DFT results

We ran r²SCAN+rVV10 on a free-standing (110) film of 3 cation layers cut from zinc blende (F-43m) GaN (indexed with a = 4.5 Å, b = 4.5 Å, c = 4.5 Å, no adsorbates) (remark: not checked against measurements) and found that its layer-averaged cation Bader charge (cation layer 1 from the surface, mean of top and bottom) is 1.50 e and its layer-averaged cation Bader charge (cation layer 2 from the surface, mean of top and bottom) is 1.58 e. When the reaction Al(hfac)(CH3)2* → Al(CH3)2* + hfac* on Ru(0001) (hfac: hexafluoroacetylacetonate) is calculated with optB88-vdW//rev-vdW-DF2 (remark: the same calculation in rev-vdW-DF2 missed its lab check; only an estimate, as no saddle converged; further bonds break past the saddle), the E_TS − E_IS, with the adsorbed reactant as initial state is 0.95 eV and the E_TS relative to the gas-phase reactant is -1.79 eV. We ran r²SCAN+rVV10//rev-vdW-DF2 on an adlayer of NH on Si-terminated TaSi2(10-12) (1.53 nm² cell) (remark: not checked against measurements; the surface itself rearranges) and found that its adsorbate formation energy averaged over the layer, 2.0 nm⁻², with chemical potentials set by NH3(g) and H2(g) is -1.03 eV, its adsorbate formation energy averaged over the layer, 3.9 nm⁻², with chemical potentials set by NH3(g) and H2(g) is -0.93 eV, its adsorbate formation energy averaged over the layer, 5.9 nm⁻², with chemical potentials set by NH3(g) and H2(g) is -0.83 eV, its adsorbate formation energy averaged over the layer, 9.8 nm⁻², with chemical potentials set by NH3(g) and H2(g) is -0.68 eV, its adsorbate formation energy averaged over the layer, 11.8 nm⁻², with chemical potentials set by NH3(g) and H2(g) is -0.67 eV and its adsorbate formation energy averaged over the layer, 13.8 nm⁻², with chemical potentials set by NH3(g) and H2(g) is -0.57 eV. When the band of the Hf-Cl stretch of Cl bonded to Hf (one mode per cell) at the reacting site after the step HfCl4 → HfCl3* + Cl* on bare α-Al2O3(0001) (1.4 nm² cell) is calculated with rev-vdW-DF2 (remark: not checked against measurements; the product may have lower forms; less sure, as it couples to atoms that were held), the infrared band strength per cell for out-of-plane polarisation is 9.5 km/mol.